Simulation summary

1. NaZnSeH (R$\bar{3}$m), Au substitutional on Zn ($\mathrm{Au_{Zn}}$), site fraction 1/8: DFT-HSE06 calculated largest spacing between adjacent energy levels near the Fermi level 2.141 eV, calculated occupied-unoccupied gap 0.000 eV
2. Cu2P (Fm-3m), (111) surface, 6.2 Å film: MACE-MPA-0 (machine-learned potential) γ$_{surf}$ 0.51 J m-2
3. ordered YSc$_{1.5}$Ga$_{0.5}$N$_{3}$ (C2/m), neutral Sc vacancy defect ($\mathrm{Vac_{Sc}}$) (site 1 of 2), 36-atom supercell, referenced to the pure elements: DFT (LDA) (remark: doubtful: it includes the strain energy of another functional's geometry) formation enthalpy 8.30 eV
4. HfTiSSe3 (P3m1), I substituting for Se (site 6 of 6), 1 in 18: optB88-vdW average DOS within approximately ±0.4 eV of the Fermi level 0.390 states/eV per atom